Simulation summary

1. BiSb7O14 in P1, no. 1: r2SCAN (remark: doubtful: the cell and its end members may not have kept one structure) mixing enthalpy with respect to P-1 Bi4O7 and P-1 Sb4O7 -31.81 meV/atom